Calculations on a neutral Al vacancy (5-fold site) in La2Pd4InAl3 in C222 (30-atom cell) with r2SCAN yield a density of states within about 0.4 eV of the Fermi energy of 0.596 states/eV per atom.
Calculations on Ca2PdNiAs4 in Pm with HSE06 yield a density of states within about 0.4 eV of the Fermi energy of 0.299 states/eV per atom.